## the gas-phase abstraction Ta((CH3)3CN)(N(CH3)2)3 + OH → Ta((CH3)3CN)(CH3NCH2)(N(CH3)2)2 + H2O
ωB97X-D3(BJ) results
Hirshfeld charge on the Ta in the first product: 0.68 e
O-H distance (new bond in the second product): 0.96 Å
O-H Mayer bond order (new bond in the second product): 1.00
Hirshfeld charge on the O in the second product: -0.33 e